Q: What does r2SCAN+rVV10 give for a freestanding ZrO2 membrane with (-111) faces and 5 cation layers, derived from the monoclinic P21/c polymorph (at +1.5% biaxial strain, bare) (remark: not checked against measurements)?
A: The normal stress along the film's 6.86 Å in-plane cell edge for bulk material under identical strain (compression negative) is 4.94 GPa, the transverse in-plane stress in an equally strained bulk crystal (⊥ to the cell's 6.86 Å side, tension taken as positive) is 6.03 GPa, the abs(σxy) of the bulk at equal strain (x ∥ 6.86 Å cell edge, xy = film plane) is 0.76 GPa, the surface stress fxx (x along the 6.86 Å cell edge, tensile > 0) is 3.96 N/m, the τ⊥ (surface stress normal to the 6.86 Å cell edge, tension positive) is 2.24 N/m and the shear surface stress along the 6.86 Å cell edge (absolute value) is 0.07 N/m.